| formula | functional | result |
|---|---|---|
| reaction CH₂CHCHO* + O* → CH₂CHCO* + OH* on the Ru(0001) surface | rev-vdW-DF2 | C-H bond length in the transition state (breaking bond) 1.56 angstrom; forming H-O bond distance at the TS 1.34 angstrom; TS imaginary mode frequency with a frozen slab (absolute value) 1498 cm⁻¹; net Bader charge of the adsorbate at the transition state -1.38 e; E_ZPE(TS) − E_ZPE(IS) -0.16 eV |
| CH₂CCH₂* dissociation to CH₂CCH* + H* at the (321) surface of molybdenum | rev-vdW-DF2 | C-H bond length in the transition state (breaking bond) 1.43 angstrom; TS imaginary mode frequency with a frozen slab (absolute value) 791 cm⁻¹; net Bader charge of the adsorbate at the transition state -1.55 e; E_ZPE(TS) − E_ZPE(IS) -0.11 eV |
| the reaction CH2CNHCH* → CH2CNHC* + H* on Rh(111) | rev-vdW-DF2 | C-H bond length in the transition state (breaking bond) 1.56 angstrom; TS imaginary mode frequency with a frozen slab (absolute value) 836 cm⁻¹; net Bader charge of the adsorbate at the transition state -0.38 e; E_ZPE(TS) − E_ZPE(IS) -0.17 eV |
| reaction CH₂NC(CH₃)NC* + O* → CHNC(CH₃)NC* + OH* on the Ir(111) surface | rev-vdW-DF2 | C-H bond length in the transition state (breaking bond) 1.33 angstrom; forming H-O bond distance at the TS 1.28 angstrom; TS imaginary mode frequency with a frozen slab (absolute value) 1417 cm⁻¹; net Bader charge of the adsorbate at the transition state -1.09 e; E_ZPE(TS) − E_ZPE(IS) -0.15 eV |